First-principles data

Calculations on cubic BaSnO3 (Pm-3m) with DFT-LDA yield a calculated electronic band gap of 0.7 eV. Experiment gives it a band gap of 3.1 eV (perovskite). Calculations on the orthorhombic Pb3Sn2Se2Te3(010) surface (Imm2, no. 44) (12.5 Å film) with DFT-LDA yield a calculated electronic band gap of 0.6 eV. Calculations on the C49-TiSi2(001) surface (3.6 Å film) with PW91 yield a calculated electronic band gap of 0.0 eV. Experiment gives bulk TiSi2 (C49, Cmcm) a band gap of 0 eV (metallic, no gap). Calculations on MoCrB2 (I41md) with WC yield a calculated electronic band gap of 0.0 eV. With r2SCAN meta-GGA, we obtain for φ-AgIn2 a calculated electronic band gap of 0.0 eV. When it is measured, the band gap is 0 eV (C16, a metal, no gap). Calculations on a (001) surface slab of WSi2 (about 12 Å thick) with r2SCAN meta-GGA yield a calculated electronic band gap of 0.0 eV. With DFT (PBE), we obtain for the orthorhombic VPtNi(110) surface (Pmmm, no. 47) (8.5 Å film) a calculated electronic band gap of 0.0 eV. Calculations on the trigonal WAlN2(11-20) surface (P3m1, no. 156) (5.9 Å film) with DFT (PBEsol) yield a calculated electronic band gap of 0.3 eV. Calculations on the (001) surface of Ni (Fm-3m) (5.3 Å film) with r2SCAN meta-GGA yield a calculated electronic band gap of 0.0 eV. Experimentally, bulk Ni (Fm-3m) has a band gap of 0 eV (a metal, no gap). With PBE0, we obtain for monoclinic SnSi2Ge3 (Cm, no. 8) a calculated electronic band gap of 1.4 eV. Calculations on monoclinic Hf5N5SO (Cm, no. 8) with DFT-LDA yield a calculated electronic band gap of 0.0 eV. Calculations on the (010) surface of Ge5SSeTe3 (Cm) (6.2 Å film) with PBE0@PBE yield a calculated electronic band gap of 1.7 eV. Calculations on the (110) surface of zinc-blende HgSe (F-43m) (19.9 Å film) with HSE06+D3(BJ) yield a calculated electronic band gap of 0.5 eV. In the lab, bulk HgSe (F-43m) shows a band gap of 0.0 eV (zero-gap material). With HSE06@PBE, we obtain for orthorhombic Ta2O5 (Pmmn, no. 59) a calculated electronic band gap of 4.0 eV. Experimentally, Ta2O5 (phase not stated) has a band gap of 3.9 eV. Calculations on the hexagonal YCd2(11-20) surface (P6/mmm, no. 191) (5.0 Å film) with DFT (PBE) yield a calculated electronic band gap of 0.0 eV. Calculations on a nanosheet of monoclinic Hf2TiSnS8 (P2/m, no. 10) (2 layers) with HSE06 hybrid DFT yield a calculated electronic band gap of 1.2 eV. With HSE06@PBE, we obtain for orthorhombic Sn2F3I (Cmcm, no. 63) a calculated electronic band gap of 3.0 eV. Calculations on cubic CdO (Fm-3m, no. 225) with optB88-vdW yield a calculated electronic band gap of 0.0 eV. Measurements on CdO (Fm-3m) find an optical gap of 2.3 eV (undoped). With r²SCAN+rVV10, we obtain for a nanosheet of monoclinic BiSb3SeTe5 (Cm, no. 8) (1 layer) a calculated electronic band gap of 0.9 eV. Calculations on the trigonal SnGe2SeTe2(11-20) surface (P3m1, no. 156) (4.2 Å film) with GLLB-SC yield a calculated electronic band gap of 1.3 eV. Calculations on the (100) surface of Si3GeSn2 (I-4m2) (4.1 Å film, hydrogen-capped) with PBE0@PBE yield a calculated electronic band gap of 2.8 eV. Calculations on the rhombohedral Sb(0001) surface (7.3 Å film) with DFT (PBE) yield a calculated electronic band gap of 0.0 eV. Measurements on bulk Sb (amorphous) find a band gap of 0.1 eV. With HSE06@PBE, we obtain for orthorhombic BiPO4 (Cmcm, no. 63) a calculated electronic band gap of 5.1 eV. When BiPO4 (phase not stated) is measured, the optical gap is 4.2 eV (Tauc-type extrapolation, hydrothermal powder, UV-Vis diffuse reflectance). With DFT (PBEsol), we obtain for tetragonal LaSiGeNbO8 (I-4m2, no. 119) a calculated electronic band gap of 2.4 eV.